Calculated properties

| formula | space group | method | mean atomic volume [Å3/atom] |
|---|---|---|---|
| YMoN3 | P21/m | AM05 | 15 |